Simulation summary

compound & symmetry & system & functional & remark & result \\
\hline
Si-I & - & Se(Si) defect, energetically preferred configuration in each charge state & HSE06 & - & isotropic elastic dipole in charge state +1 with the Fermi level at the VBM (positive for lattice expansion) 3.2 eV \\
pair of neutral Na and Tc atoms in vacuum & - & pair energy minus the sum of the isolated-atom energies, lowest state found & scalar-relativistic Hartree-Fock & not checked against measurements & interaction energy at a separation of 1.8 Å 5.244 eV; interaction energy at a separation of 2 Å 3.041 eV; interaction energy at a separation of 2.2 Å 1.869 eV; interaction energy at a separation of 2.4 Å 1.216 eV \\
amorphous SiO2 with 4.1 OH per nm² & - & Mo(CO)6 adsorbed on a full inhibitor layer of HCOOH (bound by HCOOH + OH* → CHO2* + H2O; 4.1 per nm²), less one molecule per cell,, 1.45 nm² cell & transition-state theory on optB88-vdW//r2SCAN+rVV10 & not checked against measurements; one patch of a glass that a learned potential made; the slab has a lower form; with estimated vibrations & Arrhenius activation energy of molecular desorption at 250 °C 0.93 eV; log10 of the rate constant for non-dissociative desorption in s⁻¹ at 150 °C 5.3; log10 of the rate constant for non-dissociative desorption in s⁻¹ at 250 °C 7.5; log10 of the rate constant for non-dissociative desorption in s⁻¹ at 350 °C 8.9 \\
amorphous 2:2:1 indium-gallium-zinc oxide & - & O atom (bonded to 2 In and 1 Ga at 1.81 to 2.50 Å), quenched structure 3, no defects & r2SCAN & such values missed their lab check; a learned potential made the glass & ¹⁷O quadrupole coupling constant (C_Q) 5.59 MHz; asymmetry parameter of the nuclear quadrupole interaction 0.33 \\
amorphous MoO3 slab with a surface OH density of 4.1 per nm², modeling the native oxide on molybdenum & - & reaction O-H* + HfCl4 → O-HfCl3* + HCl at a full inhibitor layer of (dimethylamino)trimethylsilane (bound by SiMe3(NMe2) + H* → SiC3H9* + C2H7N; 2.7 per nm²), less one molecule per cell,, 10 Pa gas pressure, 1.46 nm² cell & transition-state theory on rev-vdW-DF2//r2SCAN+rVV10 & not checked against measurements; a surface atom is drawn up, over an unknown barrier; an unconfirmed saddle; one patch of a glass that a learned potential made; with estimated vibrations & Arrhenius activation energy Ea with the adsorbed state as initial state, T = 250 °C 0.58 eV; log10 of the rate constant from the adsorbed state in s⁻¹ at 250 °C 7.5; log10 kr (reverse reaction, kr in s⁻¹) at 250 °C 12.2; log10 of the reaction probability per impingement at T = 250 °C -0.8 \\
first transition state in the aqueous cleavage of the Si-Si bond of SiH3-SiH3 (a cluster model of silicon) by water (helped by H3PO4) & - & 3 further explicit waters, etchant at 1 mol/L, direct path with no adduct; at this point: Si-O forms, Si-Si breaks and H transfer & ωB97M-V/SMD//B3LYP-D4 & - & Wiberg bond order (WBO) of the silicon–silicon bond to the leaving group 0.40; IAO partial charge of the central Si 0.86 e; IAO-derived partial atomic charge on the Si being displaced -0.13 e; WBI(Si–O, forming) 0.56 \\
O vacancy near the SiO2/Si0.75Ge0.25(110) interface, with Si0.75Ge0.25 strained to Si & - & SiO2 (amorphous), 5.5 Å in from interface 2, site with silicon coordination 2, μe at the Si0.75Ge0.25 valence band top, energy referred to O2 molecules & HSE06 & one site in one model; not checked against measurements & formation energy for a defect charge of +1 7.71 eV; formation energy for a defect charge of 0 6.03 eV \\
CH3N(CH3)CCH on the Al/Ni-terminated (110) surface of NiAl & - & - & rev-vdW-DF2 & - & change in zero-point vibrational energy (ZPVE) upon adsorption 0.05 eV; net Bader charge of the adsorbate -1.25 e; ΔΦ upon adsorption (1 adsorbate per 0.94 nm²) -1.08 eV; highest harmonic wavenumber of the adsorbate 3041 cm-1 \\
amorphous InGaZnO4 quenched at 270 K/ps & - & O atom (bonded to 1 In and 3 Zn; 3.90 Å from the defect) at an O vacancy holding one H (charge -1; as H on metal; the missing O was bonded to 2 In and 2 Zn; nearest metals Zn at 1.8 Å, In at 2.1 Å, Zn at 2.1 Å, In at 2.4 Å and Ga at 3.3 Å) & LAK on r2SCAN geometries & such values missed their lab check; a learned potential made the glass; it may ionize in a larger cell; metals trap two of the electrons, and in HSE06 such forms are almost never as stable as charge +1 & ¹⁷O quadrupole coupling constant (C_Q) 1.20 MHz \\
amorphous Si2N2O surface terminated with 1.7 NH2, 3.4 OH and 3.4 NH groups per nm² & - & reaction N-H* + BCl3 → N-BCl2* + HCl, 1.18 nm² surface unit cell & ωB97M-V//r2SCAN+rVV10 & not checked against measurements; its edge-sharing tetrahedra may be unusually reactive; one patch of a glass that a learned potential made; the adsorbed by-product has given its proton to another atom; the slab has a lower form & reaction energy before product desorption, relative to the separated reactants -1.09 eV; by-product desorption energy 0.58 eV \\
orthorhombic TiSi2 & Cmcm & vacancy-mediated Ti self-diffusion jump, jump vector (1, 0, 0) in fractional coordinates, jump length 3.53 Å & PBEsol & not checked against measurements & energy barrier Eb 5.65 eV \\
amorphous Al2O3 with a surface OH density of 7.2 nm⁻² & - & Si atom (bonded to 2 F, and to O of the surface) of intact adsorbed SiF2, adsorbed at an areal density of 0.90/nm² & r2SCAN ΔSCF on r2SCAN+rVV10 geometries & not checked against measurements; one small patch, and a learned potential made the glass; the surface is metastable, as it has a lower form; a bond of the surface opens & ΔEB(Si 2p3/2) relative to Si bound to 2 F in SiF2(g) -3.05 eV; Si 2p3/2 CLS in the initial-state approximation, relative to Si bonded to 2 F in an isolated SiF2 molecule -1.31 eV; Si 2p3/2 BE shift due to final-state effects, referenced to Si with 2 bonded F neighbors in SiF2 vapor -1.74 eV \\
the reaction MoOI2* → MoI2* + O* on Mo(111) & - & - & r2SCAN+rVV10//rev-vdW-DF2 & this method puts whole depositions too far uphill; a bond is so stretched that an adsorbate may be little more than its pieces & reaction energy at infinite separation of the adsorbed species 0.08 eV \\
bixbyite Y2O3 & - & F(O)-N(O) associate, energetically preferred configuration in each charge state & r2SCAN & the supercell may bias an open shell's anisotropy; not checked against measurements & lowest (most negative or least positive) strain derivative of the formation energy among defect orientations, (001) biaxial tension, charge state +1, Fermi level at the valence band maximum -55 meV/%; maximum dE_f/dε over defect orientations for biaxial tensile strain in the (001) plane, q = +1, EF at the VBM -14 meV/%; strain sensitivity of the defect formation energy under [110] uniaxial tensile stress, signed minimum over orientations (q = +1, Fermi level at VBM) -37 meV/%; strain coefficient of the formation energy (tension positive) for uniaxial loading along [110] with free lateral relaxation, most positive over orientations, charge +1, Fermi level at EV 2 meV/% \\
I⁻ production by DEA to gas-phase SnHI with SnH as the neutral fragment & - & - & B2GP-PLYP-D3(BJ)//ωB97X-D3(BJ) & not checked against measurements & thermochemical threshold at 0 K -0.16 eV \\
polar orthorhombic (Pca21) ZrO2 with Gd on 6.25% of the cation sites and compensating vacancies on 1.56% of the O sites & - & (001) film at +3% biaxial strain, one quasi-random Zr30Gd2O63 cell, uniform polarization reversal with oxygen crossing the cation planes, through Pbcm & r2SCAN & the same calculation in r2SCAN+rVV10 missed its lab check; real films switch at far lower fields & intrinsic coercive field for forward switching, from the steepest slope of the energy path 16.1 MV/cm; intrinsic coercive field for backward switching, from the steepest slope of the energy path 15.2 MV/cm \\